r2SCAN gives Ir5Ga6 (space group Immm) a mean interband ε2 from 800 to 2500 nm of 25.
r2SCAN gives LaRu2AsN (space group Cmcm) a mean interband ε2 from 800 to 2500 nm of 36.